DFT results

When PbCdSeTe (#129) (under 2 GPa) is calculated with PBEsol (remark: doubtful), the spectral reflectance at 589 nm is 59.30 %, the 589 nm refractive index is 5.193 and the k (589 nm) is 3.562.